Formula, Case, Functional, Remark, "Core-level Zn 2p binding-energy shift (relative to its element's mean in the defect-free film, mean over 5 sites where that is Zn) [eV]", "Core-level Zn 2p binding-energy shift (relative to its element's mean in the defect-free film, lowest of 5 sites where that is Zn) [eV]", "Core-level Zn 2p binding-energy shift (relative to its element's mean in the defect-free film, highest of 5 sites where that is Zn) [eV]", Scatter (1σ) of the core-level Zn 2p binding-energy shift (over 5 sites where that is Zn) [eV]
"a-InGaZnO4 (low density, 5.24 g/cc)", nearest metal to an H on metal at an O vacancy holding two H (charge 0), r2SCAN ΔSCF, not checked against measurements; a learned potential made the glass; most sites include a lasting rearrangement of the glass, 0.07, -0.29, 0.67, 0.37